Calculations on iron(II) oxide (FeO) (space group C2/c) (transition: Néel) with r2SCAN+U fit to orders yield a MFA antiferromagnetic transition temperature T_N by energy-mapping analysis of 309 K, a paramagnetic Curie temperature θ<sub>p</sub> by total-energy mapping of magnetic orders of -148 K, a spin-wave bandwidth (total-energy mapping method) of 52 meV and a spin-wave velocity (total-energy mapping) of 13.3 km s⁻¹. In the lab, FeO (fcc Fe sublattice, Fm-3m) shows a Curie-Weiss temperature of -570 K.